Computed values

InGaAlSb3 (space group Cc) by DFT-HSE06 → mean distance from Sb to its 4 nearest neighbours 2.721 Å
trigonal Au2LaSrP2 (space group P-3m1), -3.6% [11-20] uniaxial strain, lateral dimensions fixed by DFT-PBEsol → density of states within about 0.2 eV of the Fermi level 0.368 states/eV per atom, energy relative to the unstrained cell 17.02 meV/atom, uniaxial stress, positive in tension -7.132 GPa